Computed values

Al [Fm-3m], Ir on Al's site at the coherent twin boundary on (111) by RPBE on rescaled r2SCAN geometries (VASP) (remark: not checked against measurements) => segregation energy at the site closest to the fault plane (negative = bound) 0.008 eV, E_seg at the most stable site near the fault, negative for binding -0.027 eV
SrIr2B2 [Fddd], r2SCAN structure, axes a < b < c by PBEsol => ballistic-limit conductance per cross-sectional area, current crossing the (111) plane 0.197 ×10¹⁵ S/m²